HSE06 gives Mg on Al's site next to Zn on Al's site in wurtzite AlN (space group P63mc) (charge +1, spin 3/2, about C1 symmetry, nucleus: N with 3 Al at 1.88 to 1.92 Å and 1 Zn at 2.02 Å, 6.11 Å from the atom with the most spin) (remark: the ground state is unsure) a smallest-magnitude principal value of the ¹⁴N hyperfine tensor of -1.78 MHz, a ¹⁴N principal hyperfine coupling constant (middle by magnitude) of -2.61 MHz, a largest-magnitude principal value of the ¹⁴N hyperfine tensor of 17.7 MHz and a core polarisation term of the ¹⁴N isotropic HFCC of -7.00 MHz.